Simulation summary

Within B2GP-PLYP-D3(BJ)//ωB97X-D3(BJ), the WOBr$_2$ + Br channel of gas-phase WOBr$_3$ dissociation (remark: not checked against measurements; a ground state's spin is unsure) is found to have a bond dissociation energy at 0 K of 3.37 eV.

the gas-phase dissociation GaBr3(C2H4) → GaBr2(C2H4) + Br was studied in ωB97M-V//ωB97X-D3(BJ) (remark: not checked against measurements), where its bond dissociation energy at 0 K equals 3.46 eV.

the ZrH$_2$(SH) + H channel of gas-phase ZrH$_3$(SH) dissociation was studied in PBE0-D3(BJ)//ωB97X-D3(BJ) (remark: not checked against measurements), where its bond dissociation energy at 0 K equals 2.91 eV.

Within CCSD(T)//ωB97X-D3(BJ), the gas-phase dissociation BH3(NMe3) → BH2(NMe3) + H (remark: not checked against measurements) is found to have a bond dissociation energy at 0 K of 4.34 eV.

the gas-phase dissociation MoO2(Me-amd) → MoO2 + Me-amd (Me-amd: N,N'-dimethylacetamidinato) was studied in ωB97M-V//ωB97X-D3(BJ) (remark: not checked against measurements), where its bond dissociation energy at 0 K equals 5.08 eV.

Within PBE0-D3(BJ)//ωB97X-D3(BJ), the GaCl(NH$_2$) + Cl channel of gas-phase GaCl$_2$(NH$_2$) dissociation (remark: not checked against measurements) is found to have a bond dissociation energy at 0 K of 4.29 eV.

Within PBE0-D3(BJ)//ωB97X-D3(BJ), the dissociation of gaseous SiH$_2$=NH into SiH$_2$N and H (parent molecule: silanimine) (remark: not checked against measurements) is found to have a bond dissociation energy at 0 K of 4.50 eV.

the gas-phase dissociation Ni(CO)2(NMe3) → Ni(CO)(NMe3) + CO was studied in B2GP-PLYP-D3(BJ)//ωB97X-D3(BJ) (remark: not checked against measurements), where its bond dissociation energy at 0 K equals 1.43 eV.

the gas-phase dissociation Si(iBu)F3 → Si(iBu)F2 + F was studied in PBE0-D3(BJ)//ωB97X-D3(BJ) (remark: not checked against measurements), where its bond dissociation energy at 0 K equals 6.77 eV.

Within r2SCAN-D4//ωB97X-D3(BJ), the gas-phase dissociation MoMe(CO)2 → MoMe(CO) + CO (remark: not checked against measurements) is found to have a bond dissociation energy at 0 K of 2.07 eV.

Within B2GP-PLYP-D3(BJ)//ωB97X-D3(BJ), the gas-phase dissociation MgCl(NHMe) → MgCl + NHMe (remark: not checked against measurements) is found to have a bond dissociation energy at 0 K of 3.09 eV.

bond scission in a free Ge(OH)$_3$ molecule to form Ge(OH)$_2$ and OH was studied in ωB97M-V//ωB97X-D3(BJ) (remark: not checked against measurements), where its bond dissociation energy at 0 K equals 1.99 eV.

the gas-phase dissociation SiMe3(O2CH) → SiMe3 + O2CH was studied in CCSD(T)//ωB97X-D3(BJ) (remark: not checked against measurements), where its bond dissociation energy at 0 K equals 5.52 eV.

the gas-phase dissociation AlF3(NHMe2) → AlF2(NHMe2) + F was studied in PBE0-D3(BJ)//ωB97X-D3(BJ) (remark: not checked against measurements), where its bond dissociation energy at 0 K equals 6.90 eV.

the gas-phase dissociation MoO2Cl(OMe) → MoOCl(OMe) + O was studied in B2GP-PLYP-D3(BJ)//ωB97X-D3(BJ) (remark: not checked against measurements), where its bond dissociation energy at 0 K equals 6.63 eV.

bond scission in a free Pt(C$_2$H$_4$)(CO)$_2$ molecule to form Pt(CO)$_2$ and C$_2$H$_4$ was studied in B2GP-PLYP-D3(BJ)//ωB97X-D3(BJ) (remark: not checked against measurements), where its bond dissociation energy at 0 K equals 1.14 eV.

Within PBE0-D3(BJ)//ωB97X-D3(BJ), the gas-phase dissociation nPrSH → CH3CH2CH2S + H (parent molecule: 1-propanethiol) (remark: not checked against measurements) is found to have a bond dissociation energy at 0 K of 3.55 eV.

Within B2GP-PLYP-D3(BJ)//ωB97X-D3(BJ), the gas-phase dissociation BCl(OiPr) → BCl + OiPr (remark: not checked against measurements) is found to have a bond dissociation energy at 0 K of 4.36 eV.

Within PBE0-D3(BJ)//ωB97X-D3(BJ), bond scission in a free C$_2$H$_5$ molecule to form CH$_3$ and CH$_2$ (parent molecule: ethyl radical) (remark: not checked against measurements) is found to have a bond dissociation energy at 0 K of 4.25 eV.

Within CCSD(T)//ωB97X-D3(BJ), the gas-phase dissociation SnMe(vinyl) → SnMe + C2H3 (remark: not checked against measurements) is found to have a bond dissociation energy at 0 K of 2.80 eV.

Within r2SCAN-D4//ωB97X-D3(BJ), the gas-phase dissociation ZnMe(CH2tBu) → ZnMe + CH2tBu (remark: not checked against measurements) is found to have a bond dissociation energy at 0 K of 2.80 eV.

Within r2SCAN-D4//ωB97X-D3(BJ), the ReO + Cl channel of gas-phase ReOCl dissociation (remark: not checked against measurements; a ground state's spin is unsure; lacks the spin-orbit correction) is found to have a bond dissociation energy at 0 K of 4.88 eV.

the gas-phase dissociation Ir(Me-amd)(cod) → Ir(cod) + Me-amd (Me-amd: N,N'-dimethylacetamidinato, cod: 1,5-cyclooctadiene) was studied in r2SCAN-D4//ωB97X-D3(BJ) (remark: not checked against measurements), where its bond dissociation energy at 0 K equals 4.68 eV.

the ZrHF$_2$ + H channel of gas-phase ZrH$_2$F$_2$ dissociation was studied in r2SCAN-D4//ωB97X-D3(BJ) (remark: not checked against measurements), where its bond dissociation energy at 0 K equals 3.06 eV.